Calculations on the (100) surface of TlIn4I5 (space group Immm) (4.8 Å film) with MACE-MPA-0 (machine-learned potential) yield a surface energy of 0.06 J/m2.